Calculated properties

PBEsol+DMFT run on LaZrPd2Sb2 (P-3m1) finished: largest lasting moment of a d shell in the paramagnet = 0.022 μB, largest instantaneous moment of a d shell = 0.708 μB, mass enhancement of the quasiparticles = 1.005
PBEsol+DMFT run on MoSi (Pm-3m) finished: largest lasting moment of a d shell in the paramagnet = 0.209 μB, largest instantaneous moment of a d shell = 1.758 μB, mass enhancement of the quasiparticles = 1.162
PBEsol+DMFT run on FePtPdCu (F222) finished: largest lasting moment of a d shell in the paramagnet = 2.880 μB, largest instantaneous moment of a d shell = 3.010 μB
PBEsol+DMFT run on Ni4AgSb (C2/m) finished: largest lasting moment of a d shell in the paramagnet = 0.189 μB, largest instantaneous moment of a d shell = 0.982 μB, mass enhancement of the quasiparticles = 1.726
PBEsol+DMFT run on MoCu2Ni (P4/mmm) finished: largest lasting moment of a d shell in the paramagnet = 0.624 μB, largest instantaneous moment of a d shell = 1.909 μB, mass enhancement of the quasiparticles = 1.384
PBEsol+DMFT run on TaVSi2P2 (P4mm) finished: largest lasting moment of a d shell in the paramagnet = 0.059 μB, largest instantaneous moment of a d shell = 1.784 μB, mass enhancement of the quasiparticles = 1.098
PBEsol+DMFT run on Zr2Mo2CN (P2/m) finished: largest lasting moment of a d shell in the paramagnet = 0.081 μB, largest instantaneous moment of a d shell = 1.764 μB, mass enhancement of the quasiparticles = 1.093
PBEsol+DMFT run on Zr2VFe3 (R-3m), at 8 GPa finished: largest lasting moment of a d shell in the paramagnet = 0.621 μB, largest instantaneous moment of a d shell = 1.906 μB, mass enhancement of the quasiparticles = 1.694
PBEsol+DMFT run on MoN2 (P-6m2), at a pressure of 2.5 GPa finished: largest lasting moment of a d shell in the paramagnet = 0.000 μB, largest instantaneous moment of a d shell = 1.663 μB
PBEsol+DMFT run on BaMn2P2O (P4/mmm) finished: largest lasting moment of a d shell in the paramagnet = 3.204 μB, largest instantaneous moment of a d shell = 3.448 μB
PBEsol+DMFT run on VWP2 (Pmc2_1) finished: largest lasting moment of a d shell in the paramagnet = 0.237 μB, largest instantaneous moment of a d shell = 1.852 μB, mass enhancement of the quasiparticles = 1.183
PBEsol+DMFT run on MgY2Ni2 (Immm), at 1.5 GPa finished: largest lasting moment of a d shell in the paramagnet = 0.036 μB, largest instantaneous moment of a d shell = 0.990 μB, mass enhancement of the quasiparticles = 1.123